Calculated properties

Within r²SCAN, the (111) surface of RhH (space group Fm-3m) is found to have a surface energy of 1.3 J/m2.
Within r2SCANh, Sr2Mn2O5 (space group Pbam, orthorhombic) is found to have a calculated least direct gap of 2.69 eV and a density of 5.42 g/cm³.
the La2AuO2(105) surface (space group I4/mmm, tetragonal) was studied in r2SCAN+rVV10, where its surface energy equals 0.9 J/m2.
Within r2SCAN, Mg-doped CuGaO2 (10^20.4 cm⁻³) grown at 1100 °C with an anion share of 0.4 and a Cu share of 1 is found to have a log10 of the holes per cm³ of 20.00 and a supersaturation of -0.686 eV.